First-principles data

1. a-InGaZnO4 at a low density of 5.24 g/cm³, O atom (of a hydroxyl; neighbours Ga at 1.84 Å (which has 4 O), Zn at 2.00 Å (4 O); H at 0.982 Å; 0.98 Å from the defect) at interstitial H (charge +1; as a hydroxyl; nearest metals Ga at 2.3 Å, Zn at 2.6 Å, Zn at 2.8 Å, Ga at 3.3 Å and In at 3.5 Å), 1 eV broadening, energy scale calibrated to ZnO's measured peak: r2SCAN with a full core hole (remark: such values missed their lab check; a learned potential made the glass) rising-edge energy at 0.25 Mb in the O K-edge absorption spectrum 533.94 eV, O K-edge absorption centroid position in the 528–548 eV window 539.34 eV, energy position E_max of the only O K-edge XAS maximum 537.9 eV